Formula & Symmetry & Case & Theory & Remark & Result \\
\hline
ordered PbZr$_{0.5}$Ti$_{0.5}$O$_{3}$ & Imm2 & - & MACE-MPA-0 (machine-learned potential) & - & average volume per atom 14.1 A^3/atom \\
ordered LiTa$_{0.5}$Nb$_{0.5}$O$_{3}$ & R3 & +3.6% shear deformation between [0001] and [1$\bar{1}$00] & SevenNet-0 (machine-learned potential) & - & E$_{strained}$ − E$_{unstrained}$ 0.790 meV/atom; stress in shear 0.586 GPa \\
ordered Ga$_{1.5}$Al$_{1.5}$BiN$_{2}$ & Cm & - & PET-OMat-S (machine-learned potential) & without LO-TO splitting & highest Γ-point phonon frequency 688 1/cm \\
Al$_{3}$In$_{4}$P$_{3}$As$_{4}$ & R3m & - & PBE+D3 & - & average electron effective mass 0.06 m0 \\
HgMg2SeTe2 & Imm2 & - & PBEsol & - & ΔH$_{f}$ -0.65 eV per atom \\
FeCrB$_{8}$ & P2/m & - & LDA & - & electronic DOS in a window of about ±0.2 eV centered on the Fermi energy 0.213 states/eV per atom \\
ordered Ge$_{0.5}$Sn$_{2.5}$N$_{4}$ & Pm & +3% shear deformation between [001] and [010] & PET-OMat-S (machine-learned potential) & - & E$_{strained}$ − E$_{unstrained}$ 0.772 meV/atom; stress in shear 0.899 GPa \\
Zn$_{3}$S$_{2}$Se & P3m1 & pressure: 6 GPa & PBE+D3 & - & average volume per atom 19.3 A^3/atom \\
InF$_{3}$ & Pm$\bar{3}$m & (001) plane strained biaxially by -2.4% & LDA & - & average electron effective mass 0.41 m0 \\
SnZrHf$_{2}$S$_{8}$ & I$\bar{4}$2m & - & mBJ & - & average electron effective mass 0.66 m0 \\
ordered ZnS$_{0.5}$Se$_{0.5}$ & P$\bar{4}$m2 & - & PBE+D4 & - & bulk modulus B 70 GPa \\
ordered Hf$_{0.5}$Zr$_{0.5}$Se$_{2}$ & P$\bar{3}$m1 & (0001) plane strained biaxially by +2%, remaining dimensions unchanged & PBE+D3(BJ) & - & mean nearest-neighbour distance 2.692 angstrom; d$_{min}$(Se–first shell) 2.688 angstrom; maximum first-shell Se–neighbour separation r$_{max}$ 2.697 angstrom \\